Calculated properties

Q: What does r²SCAN give for an O atom (bonded to 3 Ga; 3.02 Å from the defect) at interstitial H (charge -1; as a hydroxyl; nearest metals Ga at 2.4 Å, Ga at 2.5 Å, Ga at 2.6 Å, Ga at 3.1 Å and Ga at 3.2 Å) in a-Ga-Zn-O (cation ratio Ga:Zn = 5:1) (remark: such values missed their lab check; a learned potential made the glass; metals trap two of the electrons; includes a lasting rearrangement of the glass)?
A: The nuclear quadrupole coupling constant C_Q of ¹⁷O is 5.80 MHz and the asymmetry ηQ of the quadrupole coupling tensor is 0.20.